compound, system, method, remark, result
amorphous In-Zn-O with In:Zn = 2:1, "O atom (bonded to 2 In and 1 Zn at 2.07 to 2.10 Å), sample 4, generated by quenching, no defect introduced", HSE06 on r2SCAN geometries, "such values missed their lab check; a learned potential made the glass; the sign means little, as η is near 1", NQCC C_Q for ¹⁷O 1.48 MHz
amorphous In-Ga-O with In:Ga = 2:1, "O atom (bonded to 3 In and 1 Ga; 2.85 Å from the defect) at an O vacancy holding one H (charge +1; as H on metal; the missing O was bonded to 2 In and 2 Ga; nearest metals Ga at 1.8 Å, In at 2.2 Å, Ga at 2.3 Å, In at 2.4 Å and Ga at 3.4 Å)", LAK on r2SCAN geometries, such values missed their lab check; a learned potential made the glass; the structure isn't a minimum in HSE06, NQCC C_Q for ¹⁷O -2.36 MHz
amorphous oxide with a metal composition of In:Ga:Zn = 5:1:6, "O atom (bonded to 2 In and 2 Zn; 3.82 Å from the defect) at interstitial H (charge -1; as a hydroxyl; nearest metals In at 2.7 Å, Zn at 2.7 Å, Ga at 2.8 Å, Zn at 2.8 Å and Zn at 3.3 Å)", r2SCAN, "such values missed their lab check; a learned potential made the glass; it may ionize in a larger cell; metals trap two of the electrons, and in HSE06 such forms are almost never as stable as charge +1", NQCC C_Q for ¹⁷O -2.15 MHz; EFG asymmetry parameter η 0.54
amorphous Ga-Zn-O with Ga:Zn = 1:1, "O atom (bonded to 2 Ga and 1 Zn at 1.83 to 1.93 Å), sample 6, generated by quenching, no defect introduced", HSE06 on r2SCAN geometries, such values missed their lab check; a learned potential made the glass, NQCC C_Q for ¹⁷O 4.40 MHz
amorphous oxide with a metal composition of In:Ga:Zn = 2:1:3, "O atom (bonded to 1 In and 3 Zn; 3.05 Å from the defect) at an O vacancy (charge 0; the missing O was bonded to 3 In and 1 Zn; nearest metals In at 2.2 Å, In at 2.3 Å, Zn at 2.4 Å, Zn at 3.2 Å and Zn at 3.2 Å)", LAK on r2SCAN geometries, "such values missed their lab check; a learned potential made the glass; it may ionize in a larger cell; includes a lasting rearrangement of the glass; the sign means little, as η is near 1", NQCC C_Q for ¹⁷O -1.24 MHz
amorphous oxide with a metal composition of In:Ga:Zn = 10:1:1, "O atom (bonded to 3 In and 1 Ga; 3.20 Å from the defect) at an O vacancy holding one H (charge +1; as H on metal; the missing O was bonded to 2 In and 1 Ga; nearest metals In at 1.8 Å, In at 2.2 Å, Ga at 2.8 Å, In at 3.2 Å and In at 3.6 Å)", r2SCAN, "such values missed their lab check; a learned potential made the glass; the sign means little, as η is near 1", NQCC C_Q for ¹⁷O 4.36 MHz; EFG asymmetry parameter η 0.93
amorphous Ga-Zn-O with Ga:Zn = 1:5, "O atom (bonded to 1 Ga and 3 Zn; 2.45 Å from the defect) at an O vacancy (charge +2; the missing O was bonded to 1 Ga and 2 Zn; nearest metals Ga at 2.4 Å, Zn at 2.7 Å, Zn at 2.7 Å, Zn at 2.7 Å and Zn at 2.8 Å)", HSE06 on r2SCAN geometries, such values missed their lab check; a learned potential made the glass, NQCC C_Q for ¹⁷O -3.08 MHz
amorphous In-Ga-Zn oxide (In:Ga:Zn = 4:1:1), "O atom (bonded to 3 In; 2.42 Å from the defect) at an O vacancy (charge 0; the missing O was bonded to 4 In; nearest metals In at 1.8 Å, In at 2.0 Å, In at 2.4 Å, In at 2.7 Å and In at 3.6 Å)", LAK on r2SCAN geometries, such values missed their lab check; a learned potential made the glass; it may ionize in a larger cell, NQCC C_Q for ¹⁷O 5.10 MHz
low-density amorphous InGaZnO₄ (4.75 g/cm³), "O atom (bonded to 2 In and 1 Zn; to 2 In and 2 Zn without the defect; 2.72 Å from the defect) at an O vacancy holding one H (charge -1; as H on metal; the missing O was bonded to 3 In; nearest metals In at 1.7 Å, In at 1.7 Å, In at 2.2 Å, Zn at 3.1 Å and Zn at 3.3 Å)", r2SCAN, "such values missed their lab check; a learned potential made the glass; it may ionize in a larger cell; metals trap two of the electrons, and in HSE06 such forms are almost never as stable as charge +1", NQCC C_Q for ¹⁷O 3.44 MHz; EFG asymmetry parameter η 0.57
amorphous oxide with a metal composition of In:Ga:Zn = 2:1:1, "O atom (bonded to 1 In, 2 Ga and 1 Zn; 3.50 Å from the defect) at interstitial H (charge -1; as a hydroxyl; nearest metals In at 2.4 Å, Ga at 2.5 Å, In at 2.8 Å, In at 2.8 Å and In at 3.2 Å)", LAK on r2SCAN geometries, "such values missed their lab check; a learned potential made the glass; it may ionize in a larger cell; metals trap two of the electrons, and in HSE06 such forms are almost never as stable as charge +1; includes a lasting rearrangement of the glass", NQCC C_Q for ¹⁷O 2.15 MHz
amorphous oxide with a metal composition of In:Ga:Zn = 1:4:1, "O atom (bonded to 3 Ga; 2.85 Å from the defect) at interstitial H (charge +1; as a hydroxyl; nearest metals Ga at 2.5 Å, Ga at 2.6 Å, Ga at 2.6 Å, Ga at 3.1 Å and Ga at 3.2 Å)", HSE06 on r2SCAN geometries, such values missed their lab check; a learned potential made the glass, NQCC C_Q for ¹⁷O 5.18 MHz
amorphous In-Ga-O with In:Ga = 1:2, "O atom (bonded to 2 In and 2 Ga; 2.80 Å from the defect) at an O vacancy holding two H (charge +2; as one H on metal and a hydroxyl; the missing O was bonded to 2 Ga; nearest metals Ga at 1.8 Å, Ga at 2.0 Å, Ga at 2.7 Å, In at 3.3 Å and In at 3.5 Å)", r2SCAN, such values missed their lab check; a learned potential made the glass, NQCC C_Q for ¹⁷O -3.21 MHz; EFG asymmetry parameter η 0.70